DFT results

At the r²SCAN level, the point defect Y_Si in zincblende Si₀.₅Ge₀.₅ (an ordered alloy, charge -1) (remark: leaves out electrons in basins with no nucleus) shows a Q_Ge (Bader, single atom at r = 1.4 Å from the defect centre) of -0.39 e, a ⟨q_Bader⟩ over 3 Si atoms at 2.5 Å from the defect centre of 0.11 e, a Q_Ge (Bader, single atom at r = 3.8 Å from the defect centre) of -0.57 e, a mean net Bader charge of 2 germanium atoms located 3.9 Å from the center of the defect (algebraically lower of 2 site types there) of -0.59 e, a 2-atom average QTAIM charge for the higher-valued of 2 kinds of Ge site 3.9 Å from the defect centre of -0.37 e and a ⟨q_Bader⟩ over 3 Ge atoms at 4.0 Å from the defect centre of -0.26 e. According to r²SCAN, interstitial H next to interstitial O in diamond-cubic Ge in Fd-3m (at the measured lattice, charge +1) has a ⟨q_Bader⟩ over 2 Ge atoms at 2.1 Å from the defect centre of 0.41 e, a ⟨q_Bader⟩ over 2 Ge atoms at 2.8 Å from the defect centre of -0.03 e, a ⟨q_Bader⟩ over 2 Ge atoms at 3.2 Å from the defect centre of -0.03 e, a ⟨q_Bader⟩ over 2 Ge atoms at 3.4 Å from the defect centre of -0.01 e, a ⟨q_Bader⟩ over 4 Ge atoms at 3.8 Å from the defect centre of 0.01 e and a ⟨q_Bader⟩ over 2 Ge atoms at 3.9 Å from the defect centre of -0.02 e.